(102) Mn5SiB2 surface (I4/mcm, tetragonal) by r2SCAN → surface energy 2.3 J/m²